Computed values

r2SCAN predicts that PrPt2B2C in I4/mmm has a mean interband ε2 from 800 to 2500 nm of 10.
r²SCAN+rVV10 gives Y$_2$AlTe in Cmcm a mean interband ε2 from 800 to 2500 nm of 19.
r²SCAN+rVV10 gives RhBi$_3$ in Pnma a mean interband ε2 from 800 to 2500 nm of 37.
r2SCAN predicts that HfSn2 in Fddd has a mean interband ε2 from 800 to 2500 nm of 30.
r2SCAN gives ZrTiInN in P-3m1 a mean interband ε2 from 800 to 2500 nm of 32.
r2SCAN gives CaCuAs$_2$ in Cmcm a mean interband ε2 from 800 to 2500 nm of 9.5.
r2SCAN predicts that MgMn$_3$Fe$_3$P$_4$ in P-6m2 has a mean interband ε2 from 800 to 2500 nm of 30.
r2SCAN gives YbIn2 in P63/mmc a mean interband ε2 from 800 to 2500 nm of 25.